| formula | symmetry | method | result | lab value |
|---|---|---|---|---|
| CrB-type ZrSi | - | r2SCAN meta-GGA | density 5.62 g cm⁻³; E_hull (compound itself excluded from the hull) -103 meV/atom; cohesive energy Ec 6.15 eV per atom; density of states at the Fermi level 0.24 per eV per atom | ZrSi (Pnma): density = 5.6 g/cm³ |
| Ca3SiO4I2 | P-1 | r2SCAN meta-GGA | density 3.49 g cm⁻³; cohesive energy Ec 5.33 eV per atom | - |
| Ca2CuCd2P3 | P-6m2 | r2SCAN+rVV10 | density 4.53 g cm⁻³; cohesive energy Ec 3.41 eV per atom | - |
| PbPdO4 | P2/c | r2SCAN+rVV10 | density 8.50 g cm⁻³; E_hull (compound itself excluded from the hull) 65 meV/atom; cohesive energy Ec 3.86 eV per atom | - |
| PaAl4 | P4/mmm | r2SCAN meta-GGA | density 5.77 g cm⁻³; E_hull (compound itself excluded from the hull) 72 meV/atom; cohesive energy Ec 4.30 eV per atom; density of states at the Fermi level 1.02 per eV per atom | - |
| soda niter (NaNO3) | - | r2SCAN meta-GGA | density 2.33 g cm⁻³; E_hull (compound itself excluded from the hull) -252 meV/atom; cohesive energy Ec 3.86 eV per atom | density = 2.27 g/cm³ (293 K), cohesive energy = 1795.4 kJ/mol (298 K) |
| Pb3CdF8 | Pm-3m | r2SCAN meta-GGA | density 7.61 g cm⁻³; E_hull (compound itself excluded from the hull) 14 meV/atom; cohesive energy Ec 3.91 eV per atom | - |
| Bi4V2O11 | Cm | r2SCAN meta-GGA | density 7.64 g cm⁻³; E_hull (compound itself excluded from the hull) 11 meV/atom; cohesive energy Ec 4.79 eV per atom | - |